Computed values

We ran LAK on r²SCAN geometries on an O atom (bonded to 2 In and 2 Zn; 2.64 Å from the defect) at an O vacancy holding one H (charge -1; as H on metal; the missing O was bonded to 3 In; nearest metals In at 1.6 Å, In at 2.1 Å, In at 2.2 Å, Ga at 2.9 Å and Ga at 3.5 Å) in amorphous phase of InGaZnO$_4$ (3 K/ps quench) (remark: such values missed their lab check; a learned potential made the glass; metals trap two of the electrons, and in HSE06 such forms are almost never as stable as charge +1) and found that its C_Q (e²qQ/h) of ¹⁷O is 1.52 MHz.